Simulation summary

1. titanium selenide (Ti₅Se₄) [I4/m], ruthenium atom occupying a titanium lattice site (7-fold site), substituted fraction x = 1/15: r²SCAN lattice constant a 9.676 Å, lattice constant c 3.474 Å, mean distance from the doped site to its 7 nearest neighbours 2.648 Å, change in volume per atom -0.703 %
2. BaSr2FeO5, (010) film, about 12 Å thick (on the ordered crystal's own axes): GGA-PBEsol lattice constant a 3.803 Å, lattice constant b 11.45 Å, mean distance to the nearest neighbour 2.111 Å, height between the outermost atoms 11.20 Å
3. Co-Ag-Cu compound Co₃Ag₂Cu₂ [R3m]: r²SCAN lattice constant a 2.634 Å, lattice constant c 45.52 Å
4. beryllium mercury zinc telluride (Be₃HgZn₂Te₆) [P3m1], chlorine atom occupying a tellurium lattice site (next to 3 Be and 1 Zn), substituted fraction x = 1/18: r²SCAN lattice constant a 4.217 Å, lattice constant c 20.95 Å, mean distance from the doped site to its 4 nearest neighbours 2.936 Å, change in volume per atom 1.506 %
5. Mg-Y-Cu compound Mg₂YCu₉ [C2/m]: r²SCAN lattice constant a 8.618 Å, lattice constant b 4.976 Å, lattice constant c 8.479 Å
6. Sr₂CuO₂ClI [I4mm]: r²SCAN lattice constant a 3.984 Å, lattice constant c 18.34 Å, density 4.941 g/cm³, mean distance to the nearest neighbour 2.483 Å, shortest distance between two atoms 1.992 Å
7. NaBTiO₄ [I4̄]: HSE lattice constant a 4.929 Å, lattice constant c 7.300 Å
8. magnesium titanium niobium oxide (MgTiNb₂O₈) [C2], tantalum atom occupying a niobium lattice site (8-fold site), substituted fraction x = 1/4: r²SCAN lattice constant a 6.573 Å, lattice constant b 10.60 Å, lattice constant c 4.848 Å, mean distance from the doped site to its 8 nearest neighbours 2.131 Å, change in volume per atom -0.415 %